First-principles data

tetragonal magnesium fluoride (MgF2) (P42/mnm), rutile-type structure, in tension along [100], other stresses relaxed / r²SCAN / true tensile stress (at 15% tensile strain): 12.6 GPa / true tensile stress (at 17.5% tensile strain): 14.3 GPa / true tensile stress (at 20% tensile strain): 15.7 GPa / true tensile stress (at 22.5% tensile strain): 16.5 GPa / true tensile stress (at 25% tensile strain): 16.9 GPa / true tensile stress (at 27.5% tensile strain): 16.9 GPa
cubic niobium (Nb) (Im-3m), H-O interstitial pair, 108-site supercell / RPBE on rescaled r2SCAN geometries (remark: not checked against measurements) / binding energy (of the most stable configuration found, positive if they attract): 0.053 eV
monolayer MoS2, with one top S in 16 missing, reaction WF6 → WF5* + F* (dissociative adsorption), 1.40 nm² cell / r2SCAN+rVV10 (remark: the saddle covers only part of the step) / W-S distance at the transition state (a bond that the reaction forms): 3.83 Å / F-Mo distance at the transition state (a bond that the reaction forms): 2.23 Å / W-F distance at the transition state (a bond that the reaction breaks): 2.70 Å / lower bound on the transition state's imaginary frequency: 44 cm-1
a-Al2O3 surface, F surface density 7.2 nm⁻², ligand transfer F* + HCOOH → HCOO* + HF, which hands HCOO to a top Al atom (originally bonded to 2 O and 2 F), 1.11 nm² cell / rev-vdW-DF2//r2SCAN+rVV10 (remark: not checked against measurements; one patch of a glass that a learned potential made; the surface is metastable, as it has a lower form) / adsorption energy before reaction (negative if bound): -0.96 eV / reaction energy (from the separated reactants to the separated products, in the surface's lowest form found): -0.27 eV
S substituting for Al at the Σ3 (112)[1-10] symmetric tilt grain boundary in CsCl-type IrAl, substituting for Al 1.1 Å from the boundary plane, one solute atom per 0.88 nm² / r²SCAN (remark: not checked against measurements) / segregation energy from a substitutional site in bulk IrAl (negative if bound): -1.53 eV
amorphous Ga-Zn mixed oxide with a molar Ga-to-Zn ratio of 1:1, Ga atom (with a share of the trapped electrons; neighbours O at 1.87, 1.90 and 1.99 Å; nearest metal Ga at 2.46 Å; 4.18 Å from the defect) at interstitial H (charge -1; as a hydroxyl; nearest metals Zn at 2.4 Å, Zn at 2.5 Å, Ga at 2.6 Å, Ga at 2.8 Å and Zn at 3.0 Å) / LAK ΔSCF on r2SCAN geometries (remark: not checked against measurements; a learned potential made the glass; metals trap two of the electrons; includes a lasting rearrangement of the glass; without the cell's charged background, about 0.2 eV higher per unit of positive charge) / core-level Ga 2p binding-energy shift (relative to its element's mean in the defect-free film): -0.59 eV
NH2/NH-terminated β-Si3N4(0001) (6.0 NH2 nm⁻², 6.0 NH nm⁻²), band of the Si-N stretch of NH2 bonded to Si (mixed with the motion of the slab's own bonds; the higher in wavenumber of 2 such; 2 modes per cell) at the reacting site after the step Ru(chd)(CO)3 → Ru(chd)(CO)2* + CO (chd = 1,3-cyclohexadiene), 1.5 nm² cell / r2SCAN+rVV10 (remark: the product may have lower forms) / mean length of the stretching bonds: 1.712 Å / Cartesian force constant between the bond's two atoms (along the bond): 21.9 eV/Å² / share of the named motion in the band: 69 %
HfZrO4 (Pc), La on Hf's site next to N on O's site, polar orthorhombic phase, Hf and Zr in alternate (001) planes, charge +2, on the O site with 2 Hf at 2.12 to 2.24 Å and 2 Zr at 2.15 to 2.26 Å, atom: N with 2 O at 1.44 to 1.45 Å, 1 Hf at 2.13 Å, 1 Zr at 2.24 Å and 1 La at 2.77 Å, part of the defect / HSE06 ΔSCF on r2SCAN geometries (remark: such values missed their lab check) / core-level N 1s binding-energy shift (relative to N on O's site at charge -1): 6.30 eV